First-principles data

Formula  Symmetry  Functional  Remark  Result
GaCrF3  P-1  r2SCAN+U+rVV10  -  ⟨μ_spin(Cr)⟩ including induced moments 4 μB
Mn2FeSnO6  P1  r²SCAN  -  ⟨μ_spin(Fe)⟩ including induced moments 4.75 μB
Cl8MnRbZn2  P-1  r2SCAN+U+rVV10  -  ⟨μ_spin(Mn)⟩ including induced moments 4 μB
CaCoO5Po  C2/c  r2SCAN+U  -  ⟨μ_spin(Co)⟩ including induced moments 3 μB
CdCl5FeTl  C2/c  r2SCAN+U+rVV10  -  ⟨μ_spin(Fe)⟩ including induced moments 4 μB
GdO9Ta3  P21/m  r²SCAN  -  ⟨μ_spin(Gd)⟩ including induced moments 7 μB
Ba2CoF6  Cmce  r2SCAN+U  -  ⟨μ_spin(Co)⟩ including induced moments 3 μB
CCrKO7P  P21  r2SCAN+U  -  ⟨μ_spin(Cr)⟩ including induced moments 2 μB
Al5CoRu4  P4/mmm  r²SCAN  -  ⟨μ_spin(Co)⟩ including induced moments 0.53 μB
CaCrF4  I4/mcm  r2SCAN+U  -  ⟨μ_spin(Cr)⟩ including induced moments 4 μB
FeLa2O6Pt  P-1  r2SCAN+U  -  ⟨μ_spin(Fe)⟩ including induced moments 4 μB
DyFeO3 (dysprosium ferrite)  Pnma  r²SCAN  -  ⟨μ_spin(Fe)⟩ including induced moments 4.73 μB
C9H4MnN2O4  P21/c  r2SCAN+rVV10  -  ⟨μ_spin(Mn)⟩ including induced moments 5 μB
Fe2La2NP2  C2/m  r²SCAN  With all its spins parallel, the crystal lies 58 meV per spin above this order in r2SCAN, which is far less than in the model. So its spins don't follow the model, and none of these values can be relied on  ⟨μ_spin(Fe)⟩ including induced moments 2.62 μB
Ba3Fe2NbO9  P-3m1  r²SCAN  -  ⟨μ_spin(Fe)⟩ including induced moments 4.48 μB
EuBr2·6H2O  P321  r2SCAN+U  -  ⟨μ_spin(Eu)⟩ including induced moments 7 μB
MnMoV2  P4/mmm  r²SCAN  -  ⟨μ_spin(V)⟩ including induced moments 1.12 μB; ⟨μ_spin(Mn)⟩ including induced moments 2.62 μB
Ba2Cl6V  P21/c  r2SCAN+U+rVV10  -  ⟨μ_spin(V)⟩ including induced moments 3 μB
La2MgO6W  P-1  r2SCAN+U  -  ⟨μ_spin(W)⟩ including induced moments 2 μB
FI6Li4Mn  F-43m  r²SCAN  -  ⟨μ_spin(Mn)⟩ including induced moments 4 μB
In2Ti  P4/mmm  r²SCAN  -  ⟨μ_spin(Ti)⟩ including induced moments 1.18 μB
O7RuY3  C2221  r²SCAN  -  ⟨μ_spin(Ru)⟩ including induced moments 3 μB
CrZn3Zr4  P4/mmm  r²SCAN  -  ⟨μ_spin(Cr)⟩ including induced moments 1.57 μB
Br6CaCrK  P-31c  r2SCAN+U+rVV10  -  ⟨μ_spin(Cr)⟩ including induced moments 3 μB
Ac2AlCuO6  P4/mmm  r²SCAN  -  ⟨μ_spin(Cu)⟩ including induced moments 1.19 μB
Y3Zn2Zr  P4/mmm  r²SCAN  With all its spins parallel, the crystal lies 33 meV per spin above this order in r2SCAN, which is far less than in the model. So its spins don't follow the model, and none of these values can be relied on  ⟨μ_spin(Zr)⟩ including induced moments 1.69 μB
SrV(AsO4)2  C2/m  r2SCAN+U  -  ⟨μ_spin(V)⟩ including induced moments 1 μB
C8H10Br2MnN4O2  C2/c  r2SCAN+rVV10  -  ⟨μ_spin(Mn)⟩ including induced moments 5 μB
FeLaMnO5  Pbam  r²SCAN  -  ⟨μ_spin(Mn)⟩ including induced moments 2.84 μB; ⟨μ_spin(Fe)⟩ including induced moments 4.83 μB
AgCsF6Tc  P-31c  r²SCAN  -  ⟨μ_spin(Tc)⟩ including induced moments 3 μB
Zr2Mo3Co  R-3m  r²SCAN  -  ⟨μ_spin(Co)⟩ including induced moments 1.46 μB
Cu2MgV2O8  C2/m  r2SCAN+U  -  ⟨μ_spin(Cu)⟩ including induced moments 1 μB